Calculated properties

When Ba2Ag6SnPb (Amm2) is calculated with optB86b-vdW (remark: doubtful: it includes the strain energy of another functional's geometry), the E_mix (ref. BaAg₃Sn and BaAg₃Pb, both I4mm) is -2.639 meV per atom.